{"formula": "gas-phase dissociation Zr(CH2SiMe3)Cl3⁺ (rearranged) → ZrCl3⁺ + CH2SiMe3", "xc": "ωB97M-V//ωB97X-D3(BJ)", "remark": "not checked against measurements", "dissociation energy D_0 [eV]": 2.14}
{"formula": "Si(GeH3)F3⁺ → SiF3⁺ + GeH3 (gas phase)", "xc": "ωB97M-V//ωB97X-D3(BJ)", "remark": "not checked against measurements", "dissociation energy D_0 [eV]": 2.00}
{"formula": "gas-phase dissociation Zr(NHMe)(OMe)3⁺ → Zr(OMe)3 + NHMe⁺ (rearranged)", "xc": "ωB97M-V//ωB97X-D3(BJ)", "remark": "not checked against measurements", "dissociation energy D_0 [eV]": 2.29}
{"formula": "gas-phase dissociation AsH2Et⁺ → AsH2⁺ + C2H5", "xc": "ωB97M-V//ωB97X-D3(BJ)", "remark": "not checked against measurements", "dissociation energy D_0 [eV]": 3.06}
{"formula": "gas-phase dissociation IrCp(C4H6)⁺ → IrCp⁺ + 1,3-C4H6", "case": "ligand: butadiene", "xc": "ωB97M-V//ωB97X-D3(BJ)", "remark": "not checked against measurements", "dissociation energy D_0 [eV]": 4.23}
{"formula": "gas-phase bond cleavage in Ge(O)H⁻ yielding GeH + O⁻", "xc": "ωB97M-V//ωB97X-D3(BJ)", "remark": "not checked against measurements", "dissociation energy D_0 [eV]": 5.15}
{"formula": "the gas-phase dissociation Fe(CO)3(N2)⁺ → Fe(CO)3 + N2⁺", "xc": "ωB97M-V//ωB97X-D3(BJ)", "remark": "not checked against measurements; far from the other functionals; a ground state's spin is unsure", "dissociation energy D_0 [eV]": 10.00}
{"formula": "gas-phase dissociation NiCp2⁺ → NiCp⁺ + Cp", "xc": "ωB97M-V//ωB97X-D3(BJ)", "remark": "not checked against measurements; may be wrong, to judge by measurements; a structure keeps a stray imaginary mode", "dissociation energy D_0 [eV]": 3.71}
{"formula": "gas-phase dissociation SnEtCl3⁻ → SnCl3 + C2H5⁻", "xc": "ωB97M-V//ωB97X-D3(BJ)", "remark": "not checked against measurements", "dissociation energy D_0 [eV]": 4.76}
{"formula": "gas-phase reaction GaH(NH3)⁻ (weakly bound complex) → Ga(NH3) + H⁻", "xc": "ωB97M-V//ωB97X-D3(BJ)", "remark": "not checked against measurements; the ion is at best metastable; a dipole-bound anion wouldn't show in this basis", "dissociation energy D_0 [eV]": 1.96}
{"formula": "LaO⁻ formation by gas-phase elimination of atomic Br from LaOBr⁻", "xc": "ωB97M-V//ωB97X-D3(BJ)", "remark": "not checked against measurements", "dissociation energy D_0 [eV]": 4.30}
{"formula": "gas-phase dissociation B(tBu)Cl2⁻ → BCl2⁻ + tBu", "xc": "ωB97M-V//ωB97X-D3(BJ)", "remark": "not checked against measurements", "dissociation energy D_0 [eV]": 2.88}
{"formula": "the gas-phase dissociation Al(O2CH)2⁻ (rearranged) → Al(O2CH)⁻ (rearranged) + O2CH", "xc": "ωB97M-V//ωB97X-D3(BJ)", "remark": "not checked against measurements", "dissociation energy D_0 [eV]": 5.44}
{"formula": "gas-phase dissociation AlMe2(NHtBu)⁺ → AlMe(NHtBu) + CH3⁺", "xc": "ωB97M-V//ωB97X-D3(BJ)", "remark": "not checked against measurements", "dissociation energy D_0 [eV]": 5.48}
{"formula": "fragmentation pathway [AlHI2]⁺ → AlHI + [I]⁺ (gas phase)", "xc": "ωB97M-V//ωB97X-D3(BJ)", "remark": "not checked against measurements", "dissociation energy D_0 [eV]": 4.41}
{"formula": "gas-phase dissociation AsH(OMe)⁻ → AsH + OCH3⁻", "xc": "ωB97M-V//ωB97X-D3(BJ)", "remark": "not checked against measurements", "dissociation energy D_0 [eV]": 2.31}
{"formula": "gas-phase dissociation GeEt2⁻ → GeEt + C2H5⁻", "xc": "ωB97M-V//ωB97X-D3(BJ)", "remark": "not checked against measurements", "dissociation energy D_0 [eV]": 3.35}
{"formula": "the gas-phase dissociation iPr⁺ → C3H6⁺ + H", "case": "parent molecule: isopropyl radical", "xc": "ωB97M-V//ωB97X-D3(BJ)", "remark": "not checked against measurements", "dissociation energy D_0 [eV]": 3.74}
{"formula": "gas-phase dissociation AsH2(OMe)⁻ → AsH2⁻ + OCH3", "xc": "ωB97M-V//ωB97X-D3(BJ)", "remark": "not checked against measurements; the ion is at best metastable", "dissociation energy D_0 [eV]": 1.18}
{"formula": "gas-phase bond cleavage in FeOBr⁻ yielding FeBr + O⁻", "xc": "ωB97M-V//ωB97X-D3(BJ)", "remark": "not checked against measurements; unsure, as CCSD(T) disagrees; a ground state's spin is unsure", "dissociation energy D_0 [eV]": 5.79}
{"formula": "gas-phase dissociation AlMe(PH3)⁺ → Al(PH3)⁺ + CH3", "xc": "ωB97M-V//ωB97X-D3(BJ)", "remark": "not checked against measurements", "dissociation energy D_0 [eV]": 1.39}
{"formula": "gas-phase dissociation GeCl3(NiPr2)⁺ → GeCl3 + NiPr2⁺ (rearranged)", "xc": "ωB97M-V//ωB97X-D3(BJ)", "remark": "not checked against measurements", "dissociation energy D_0 [eV]": 0.02}
{"formula": "gas-phase dissociation WF5(NHtBu)⁺ → WF5⁺ + NHtBu", "xc": "ωB97M-V//ωB97X-D3(BJ)", "remark": "not checked against measurements; the ion is at best metastable", "dissociation energy D_0 [eV]": 2.99}
{"formula": "gas-phase dissociation Si(NMe2)(OMe)2⁺ → Si(OMe)2⁺ + NMe2", "xc": "ωB97M-V//ωB97X-D3(BJ)", "remark": "not checked against measurements", "dissociation energy D_0 [eV]": 4.85}
{"formula": "the gas-phase dissociation HfCl4(py)⁻ → HfCl4⁻ + pyridine", "case": "py: pyridine", "xc": "ωB97M-V//ωB97X-D3(BJ)", "remark": "not checked against measurements", "dissociation energy D_0 [eV]": 1.29}
{"formula": "the gas-phase dissociation Ti(O)H⁻ → TiO + H⁻", "xc": "ωB97M-V//ωB97X-D3(BJ)", "remark": "not checked against measurements", "dissociation energy D_0 [eV]": 2.95}
{"formula": "the gas-phase dissociation ZnH(OiPr)⁻ → Zn(OiPr) + H⁻", "xc": "ωB97M-V//ωB97X-D3(BJ)", "remark": "not checked against measurements; the ion is at best metastable", "dissociation energy D_0 [eV]": 2.63}
{"formula": "fragmentation pathway [C2N2]⁺ → NCC + [N]⁺ (gas phase)", "case": "parent molecule: cyanogen", "xc": "ωB97M-V//ωB97X-D3(BJ)", "remark": "not checked against measurements", "dissociation energy D_0 [eV]": 10.04}
{"formula": "gas-phase dissociation AlH(NEt2)⁺ → AlH⁺ + NEt2", "xc": "ωB97M-V//ωB97X-D3(BJ)", "remark": "not checked against measurements", "dissociation energy D_0 [eV]": 4.53}
{"formula": "gas-phase bond cleavage in SOF2⁻ yielding SF2 + O⁻", "xc": "ωB97M-V//ωB97X-D3(BJ)", "remark": "not checked against measurements", "dissociation energy D_0 [eV]": 5.14}
{"formula": "anion fragmentation (Mg(OH)2⁻ → Mg(OH) + OH⁻, gas phase)", "xc": "ωB97M-V//ωB97X-D3(BJ)", "remark": "not checked against measurements", "dissociation energy D_0 [eV]": 3.20}
{"formula": "Fe⁺ formation from Fe(NO)⁺ via NO loss in the gas phase", "xc": "ωB97M-V//ωB97X-D3(BJ)", "remark": "not checked against measurements; spin-contaminated; a ground state's spin is unsure", "dissociation energy D_0 [eV]": 1.79}